Computed values

[r²SCAN] Mo (bcc) sigma-5 (310)[001] symmetric tilt boundary containing Pt, solute at its minimum-energy site, area per solute 0.78 nm²: shortest Pt-Mo distance from the solute = 2.56 Å, Q_Bader(Pt solute) = -1.33 e, Voronoi cell volume of the Pt solute = 16.7 Å3